compound & system & theory & remark & optical permittivity along a & optical permittivity along b & optical permittivity along c \\
\hline
(B, N)-codoped rock-salt MgO (1 B replacing Mg, 1 N replacing O, 16 formula units) & most favorable arrangement found, cell and ions relaxed, space group Cm (No. 8), referred to pseudo-cubic axes a ≤ b ≤ c & GGA-PBEsol & the same calculation in PBEsol on the r2SCAN+rVV10 structure missed its lab check & 3.28 & 3.25 & 3.25 \\
NaCl-type SrO–BaO superlattice with (111) orientation & 3/1 cation-layer stacking, stress-free, R-3m symmetry, apc ≤ bpc ≤ cpc & LDA & the same calculation in PBEsol on the r2SCAN+rVV10 structure missed its lab check & 4.02 & 4.02 & 4.02 \\
anatase TiO2 with 4 Zn for Ti and 8 Sb for Ti in 12 formula units & lowest arrangement found, stress-free, space group Cm, the ideal anatase cell's axes a ≤ b & GGA-PBEsol & the same calculation in PBEsol on the r2SCAN+rVV10 structure missed its lab check; the gap is narrow, which makes responses unsure & 4.70 & 4.78 & 4.55 \\
perovskite BaTiO3 with 1 In for Ti and 1 F for O in 8 formula units & lowest arrangement found, stress-free, space group P1, pseudocubic axes a ≤ b ≤ c & GGA-PBEsol & the same calculation in PBEsol on the r2SCAN+rVV10 structure missed its lab check & 5.63 & 5.49 & 5.35 \\
layered Ruddlesden-Popper perovskite Ba₄Ti₃O₁₀ & stress-free, space group Fmm2, the ideal Ruddlesden-Popper cell's axes a ≤ b & PBEsol on r2SCAN+rVV10 geometries & this method missed its lab check & 5.58 & 5.58 & 5.63 \\
(Mg, Sb) co-doped rutile TiO₂ with 1 Mg and 2 Sb on Ti sites in 16 formula units & lowest-energy arrangement identified, zero stress, space group Cm (No. 8), axes of the ideal rutile cell with a ≤ b & PBEsol on r2SCAN+rVV10 geometries & this method missed its lab check; the rutile cell can't hold a distortion that may lower it; its symmetry isn't settled & 6.47 & 6.47 & 7.71 \\
perovskite (CaTiO₃)_8 cell with Nd occupying 2 of the Ca positions and 1 more left vacant & lowest-energy configuration found, zero stress, Pmm2, pseudocubic axes a ≤ b ≤ c & PBEsol on r2SCAN+rVV10 geometries & this method missed its lab check & 5.98 & 6.22 & 5.81 \\
(Mg, Sb) co-doped rutile TiO₂ with 4 Mg and 8 Sb on Ti sites in 12 formula units & minimum-energy configuration among those sampled, fully optimized, P42/mnm symmetry, axes as in undistorted rutile, ordered a ≤ b & GGA-PBEsol & the same calculation in PBEsol on the r2SCAN+rVV10 structure missed its lab check & 4.19 & 4.19 & 4.50 \\
Ruddlesden-Popper phase Sr₅Ti₄O₁₃ with 2 Pb substituted for Sr in a cell of 2 formula units & lowest-energy configuration located, stress-free cell, space-group symmetry P-1, ideal RP axes chosen with a ≤ b & PBEsol on r2SCAN+rVV10 geometries & this method missed its lab check & 6.36 & 6.19 & 6.19 \\
(La, Na) co-doped Ruddlesden-Popper Sr₄Ti₃O₁₀ (2 La and 2 Na on Sr sites per 2 formula units) & lowest arrangement found, stress-free, space group Pc, the ideal Ruddlesden-Popper cell's axes a ≤ b & PBEsol on r2SCAN+rVV10 geometries & this method missed its lab check; the Ruddlesden-Popper cell can't hold tilts that may lower it; its symmetry isn't settled & 5.58 & 5.58 & 5.01 \\
rock-salt MgO with 1 Zr for Mg and 1 Mg vacancy in 16 formula units & lowest arrangement found, stress-free, space group I4/mmm, pseudocubic axes a ≤ b ≤ c & GGA-PBEsol & the same calculation in PBEsol on the r2SCAN+rVV10 structure missed its lab check & 3.35 & 3.35 & 3.34 \\
8-formula-unit perovskite BaTiO₃ cell containing 2 In in place of Ti and 1 vacant O site & minimum-energy configuration among those sampled, fully optimized, P1 symmetry, a ≤ b ≤ c in pseudocubic notation & PBEsol on r2SCAN+rVV10 geometries & this method missed its lab check & 5.33 & 5.33 & 5.17 \\
Ruddlesden-Popper Sr5Ti4O13 with 1 La for Sr and 1 Sc for Ti in 2 formula units & lowest arrangement found, stress-free, space group P1, the ideal Ruddlesden-Popper cell's axes a ≤ b & GGA-PBEsol & the same calculation in PBEsol on the r2SCAN+rVV10 structure missed its lab check & 5.59 & 5.60 & 5.45 \\
NaCl-type MgO–ZnO superlattice with (001) orientation & P4/nmm phase, stress-free 2/2 cation-layer sequence, a ≤ b along the pseudocubic axes & PBEsol on r2SCAN+rVV10 geometries & this method missed its lab check & 4.21 & 4.21 & 4.01 \\
anatase-phase TiO₂ with 1 Ti replaced by Er and 1 O replaced by F in a cell of 16 formula units & zero-stress geometry in Pm, lowest-energy atomic arrangement found, directions of the perfect anatase cell, taking a ≤ b & PBEsol on r2SCAN+rVV10 geometries & this method missed its lab check & 6.31 & 6.51 & 5.94 \\
perovskite SrZrO₃ with 1 Ga_Zr and 1 Ta_Zr substitutions in 8 formula units & most favorable arrangement found, cell and ions relaxed, space group P-1, referred to pseudo-cubic axes a ≤ b ≤ c & GGA-PBEsol & the same calculation in PBEsol on the r2SCAN+rVV10 structure missed its lab check & 4.67 & 4.69 & 4.66 \\
perovskite BaZrO₃ with 1 In_Zr and 1 Nb_Zr substitutions in 8 formula units & most favorable arrangement found, cell and ions relaxed, space group P-1, referred to pseudo-cubic axes a ≤ b ≤ c & GGA-PBEsol & the same calculation in PBEsol on the r2SCAN+rVV10 structure missed its lab check; its symmetry isn't settled & 4.97 & 4.95 & 5.00 \\
NaTaO₃ perovskite & P21/c film in (111) orientation, strained -2% along both in-plane directions, a ≤ b ≤ c in the pseudocubic basis & GGA-PBEsol & the same calculation in PBEsol on the r2SCAN+rVV10 structure missed its lab check & 5.26 & 5.25 & 5.25 \\